Computed values

* Mg2ZnO3 (P3m1), +1.6% biaxial strain in the (0001) plane: PET-OMat-S (machine-learned potential) V/N 12 Å3/atom